First-principles data

HSE06 gives the N_{O}–Si_{La} pair in A-type La₂O₃ (charge -1, spin 1/2, on the O site with 4 La at a mean 2.39 Å, about C1 symmetry, nucleus: La with 7 O at 2.32 to 2.74 Å, 6.71 Å from the atom with the most spin) (remark: this charge is never the stable one; the cell is far too small for this state; the isotropic part lacks core polarization) an A_iso(¹³⁹La) of 23.4 MHz and an anisotropic ¹³⁹La hyperfine coupling constant b (A∥ = a + 2b) of -0.39 MHz.